Computed values

2H-carborundum, wurtzite starting geometry by EDIP (force field) -> relative total energy (R3m phase taken as zero) 0.00 meV per atom
potassium metaniobate [C2/m, no. 12] by PBE -> relative total energy (R3m phase taken as zero) 71.71 meV per atom
ordered CdSe0.5Te0.5 [P-4m2, no. 115] by r2SCAN+rVV10+SOC -> relative total energy (R3m phase taken as zero) -4.42 meV per atom
CdZnS2 [P-4m2] by PBE -> relative total energy (R3m phase taken as zero) -14.50 meV per atom
calcium titanate-type magnesium aluminium oxide by PBEsol -> relative total energy (R3m phase taken as zero) 35.43 meV per atom